crystal, symmetry, case, functional, remark, result
free pair of neutral sodium and phosphorus atoms, -, "lowest-energy electronic solution found, vs. two non-interacting atoms", scalar-relativistic CCSD(T), not checked against measurements, interaction energy at a separation of 0.8 Å 96.85 eV; interaction energy at a separation of 0.9 Å 61.00 eV; interaction energy at a separation of 1 Å 40.14 eV; interaction energy at a separation of 1.1 Å 27.45 eV; interaction energy at a separation of 1.2 Å 19.39 eV; interaction energy at a separation of 1.3 Å 14.02 eV
alpha-Al2O3, R-3c, "N on O's site next to N on O's site, in its lowest form at each charge", HSE06 hybrid DFT, the supercell may bias an open shell's anisotropy; not checked against measurements, "ΔEf (q = +1, EF = E_VBM) at a hydrostatic volume change ΔV/V0 = -1.5% 133 meV; ΔEf (q = +1, EF = E_VBM) at a hydrostatic volume change ΔV/V0 = +1.5% -135 meV; strain-induced shift in formation energy under -2% in-plane biaxial strain on (001), q = +1, EF = E_VBM 378 meV; strain-induced shift in formation energy under +2% in-plane biaxial strain on (001), q = +1, EF = E_VBM -207 meV; strain-induced shift in formation energy for the lowest-energy defect orientation, uniaxial stress along [100], -1% strain, q = +1, EF = E_VBM 46 meV; strain-induced shift in formation energy for the lowest-energy defect orientation, uniaxial stress along [100], +1% strain, q = +1, EF = E_VBM -50 meV"
isolated slab with 6 metal-atom layers built from bulk ferroelectric Pca21 ZrO₂ in the (010) orientation, -, "polar direction c, surface excess of 1 O per 27 Å² on each side, as peroxo species", r²SCAN+rVV10, not checked against measurements, "surface stress f along the 5.08 Å cell axis (f > 0 for tension) 3.61 N/m; τ⊥ (surface stress normal to the 5.08 Å cell edge, tension positive) 4.01 N/m; shear surface stress abs(f12) (axis 1 along the 5.08 Å lattice vector) 3.50 N/m"
a-In–Ga–Zn–O with cation ratio In:Ga:Zn = 4:2:3, -, "O atom (bonded to 2 In and 2 Ga at 1.94 to 2.25 Å), pristine, quenched model 2", r2SCAN meta-GGA, such values missed their lab check; a learned potential made the glass, C_Q (e²qQ/h) of ¹⁷O 3.64 MHz; EFG tensor asymmetry 0.32
"Zn/Zr co-substituted AlN in the layered hexagonal phase, kept flat, with cation-site fractions of 4.17% and 4.17%, respectively", -, "no applied stress, one SQS realization with cell contents Al₄₄Zn₂Zr₂N₄₈", r²SCAN+rVV10, not checked against measurements, lattice constant a 3.315 Å; c lattice parameter 4.194 Å
dissociation of an isolated MoBr₂(CO)₄ molecule into MoBr(CO)₄ and Br⁻ upon capture of a free electron, -, -, ωB97M-V//ωB97X-D3(BJ), not checked against measurements, thermochemical threshold at 0 K -0.58 eV
gas-phase reaction Mo(MeCp)(CO)(NO) + cyclo[NHSiH2NHSiH2] → MoH(cyclo[NSiH2NHSiH2])(MeCp)(CO)(NO), -, second reactant: a molecular model of a silazane ring of two Si; surface modeled: silicon nitride, ωB97X-D3(BJ), a structure keeps a stray imaginary mode, activation entropy at 298 K and 1 bar relative to the separated reactants on the singlet surface -171.4 J/(mol K); vibrational zero-point component of Δ‡H on the singlet PES referenced to the separated reactants -7.9 kJ/mol
cubic gallium antimonide, -, Zn interstitial, r²SCAN+rVV10, -, Bader charge of the Zn atom in charge state +2 0.37 e; Bader charge of the Zn atom in charge state 0 0.01 e